Calculated properties

Within r2SCAN, the (010) surface of Sr7Pb3N2 (space group Cmmm) is found to have a surface energy per unit area of 0.6 J m-2.

The (001) surface of Dy2Ni2Cu (space group Immm) (no spin) was studied in r2SCAN, where its surface energy per unit area equals 1.3 J m-2.

Within r2SCAN, Co3Be5(021) (space group Cmmm) (non-spin-polarized) is found to have a surface energy per unit area of 2.9 J m-2.

The (01-15) surface of Nb4Au (space group R-3m) was studied in r2SCAN, where its surface energy per unit area equals 2.0 J m-2.

Sb4As3Te(10-2) (space group Pm) was studied in r2SCAN+rVV10, where its surface energy per unit area equals 0.3 J m-2.

Within r2SCAN, MgPt5P(001) (space group P4/mmm) is found to have a surface energy per unit area of 1.4 J m-2.

Within r2SCAN, the (311) surface of W7Mo24Cr (space group Fm-3m) (no spin) is found to have a surface energy per unit area of 3.5 J m-2.

Within r2SCAN, Mg6AuIn3(105) (space group P4/mmm) is found to have a surface energy per unit area of 0.6 J m-2.

Zr3As(130) (space group P42/n) was studied in r2SCAN+rVV10, where its surface energy per unit area equals 2.1 J m-2.

Sc5Bi4Se(110) (space group I4/mmm) was studied in r2SCAN+rVV10, where its surface energy per unit area equals 0.6 J m-2.

Pd2AuHg(211) (space group Fm-3m) was studied in r2SCAN, where its surface energy per unit area equals 1.2 J m-2.

Within r2SCAN, the (201) surface of Li2In2GeSe6 (space group Cc) is found to have a surface energy per unit area of 0.3 J m-2.

Within r2SCAN+rVV10, HgGa4Sb4Te(11-23) (space group R3m) is found to have a surface energy per unit area of 0.6 J m-2.

BaLa2MgO5(013) (space group Immm) was studied in r2SCAN, where its surface energy per unit area equals 0.8 J m-2.

Within r2SCAN, MoCr7(21-31) (space group R-3m) is found to have a surface energy per unit area of 2.8 J m-2.

The (210) surface of ZnAl3 (space group Pm-3m) was studied in r2SCAN, where its surface energy per unit area equals 1.0 J m-2.